Computed values

derived from a search for surface states (r²SCAN) gives 8H-carborundum (P63mc) a bulk bandgap retention at the surface with a semilocal functional of 44 %. HSE predicts that TaVO4 (I41md) has a theoretical Eg (direct) of 2.81 eV and a theoretical band gap with SOC of 2.77 eV. r²SCAN gives ZnZrN2 (Pna21) an elastic shear modulus of 44 GPa and an E of 120 GPa. r²SCAN gives a neutral iron vacancy (V_Fe) in FePdSb6 (C2/m) (μ_Fe at the Fe-rich limit) a ΔEf of 1.75 eV. r²SCANh gives Ba16SbP7O24N8 (Cm) a magnetic moment per atom of 0.00 μ_B/atom. RPA, on RPBE's structures gives the (001) surface of HfCuGeAs (P4/nmm) (sites: 1) an E_ads(H) from the RPA of -0.42 eV. r²SCAN predicts that D023 titanium trialuminide has a ρ_calc of 3.44 g/cm3, an energy above the lowest-energy combination of other phases of -70 meV atom⁻¹, a cohesive energy of 4.31 eV/atom and a total density of states (TDOS) at EF of 0.32 per eV per atom. When TiAl3 (D0_22, I4/mmm) is measured, the density is 3.369 g/cm³. r²SCAN+rVV10 gives KSmP2S6 (P21) a mean atomic volume of 23.5 Å3/atom. r²SCAN predicts that Fe3AlGe (R-3m) has a ρ_calc of 6.48 g/cm3, an energy above the lowest-energy combination of other phases of 86 meV atom⁻¹, a cohesive energy of 4.36 eV/atom and a total density of states (TDOS) at EF of 0.30 per eV per atom. r²SCAN gives NdTh2N3 (Fddd) a bulk modulus B0 of 170 GPa. r²SCAN predicts that PaTiTc2 (Fm-3m) has a heat of formation of -0.36 eV/atom. HSE06 fit to orders predicts that gadolinium orthovanadate (I41/amd) (transition: Néel) has a molecular-field Néel point (HSE06 fit to ordered spin states) of 3 K, a Weiss temperature θ from exchange constants fitted to HSE06 spin-configuration energies of -3 K, a magnon band width W_mag (HSE06 fit to spin configurations) of 0.000 meV and a magnon velocity from HSE06 energy mapping of 0.1 km s⁻¹. RPBE predicts that the (130) surface of LaGeSb (Cmcm) has a ΔE_ads of undissociated N2 at the RPBE level of -0.26 eV. r²SCAN gives Ba2S3 (I41md) a bulk modulus B0 of 37 GPa. r²SCAN predicts that barium tetragermanate-type BaSi4O9 (P321) has an elastic shear modulus of 74 GPa and an E of 186 GPa. r²SCAN predicts that Ag20Au15Sn (Pmm2) (element: Sn) has a range of ¹¹⁹Sn Mössbauer isomer shifts across sites of 0.00 mm/s and a ¹¹⁹Sn Mössbauer quadrupole splitting ΔEQ of 0.12 mm/s.